* C-type (bixbyite) Y₂O₃(111) without adsorbates, surface Y atom (bonded to 5 O, and to Cl of the adsorbate; 0.9 Å below the adsorbate-free surface's top heavy atom; one of 3 alike) beside reacted HCl (split into Cl (on Y) and H (on O)), θ = 0.52 nm⁻²: r2SCAN ΔSCF on r2SCAN+rVV10 geometries (remark: its lab check passed, but had no case like this; its calibration, in a metal, may not carry over; other products may be lower; less sure for a transition metal in a compound) core-level Y 3d5/2 binding energy (from the vacuum level of the adsorbate-free surface, calibrated to one measured line) 161.08 eV